First-principles data

formula; symmetry; functional; formation energy [eV/atom]
trigonal CsWAsO6; P312, #149; DFT-r2SCAN; -1.89
orthorhombic LiPt2Cu; Pmm2, #25; DFT-r2SCAN; -0.41
rhombohedral AuCrSeS; R3m, #160; DFT-r2SCAN; -0.65
orthorhombic CsAu2PS4; I222, #23; r2SCAN+rVV10; -0.53
CaHBr; P4/nmm; HSE06+D3; -1.54
SrNiCuAs2; I-4m2; DFT-r2SCAN; -0.65
cubic NaSrHfSbO6; F-43m, #216; DFT-r2SCAN; -2.71
triclinic Na3VO2F4; P1, #1; r2SCAN+rVV10; -2.90
trigonal ZrCu2P2; P-3m1, #164; DFT-r2SCAN; -0.78
orthorhombic YIrGe2; Immm, #71; DFT-r2SCAN; -0.88
orthorhombic Dy2AlSi2; Immm, #71; DFT-r2SCAN; -0.78
cubic YRuGa3; Pm-3m, #221; DFT-r2SCAN; -0.63